Simulation summary

Task: estimate the HSE06 ΔSCF on r2SCAN+rVV10 geometries result for a surface Si atom (bonded to 3 Ge, and to Cl of the adsorbate; 0.5 Å below the adsorbate-free surface's top heavy atom) beside reacted SiHCl3 (split into Cl2HSi (on Ge) and Cl (on Si)) on adsorbate-free (100) surface of Si0.5Ge0.5 with p(2×2)-ordered tilted dimers (areal coverage of 0.82 per square nanometer) (remark: its lab check passed, but had no case like this; one random arrangement of the alloy; other products may be lower).
Answer: Si 2p3/2 BE (vs. E_vac of the adsorbate-free surface, one-point calibration to experiment) 105.08 eV and Si 2p3/2 BE shift from the substrate signal 0.85 eV

Task: estimate the HSE06 on r2SCAN geometries result for the coherent twin boundary with (111) as the twin plane in SiC (No. 216) (rotation twin, 3% tensile strain normal to the plane, including the work done against that constant stress).
Answer: change in electron potential energy across the fault in the direction of the cation face 0.094 eV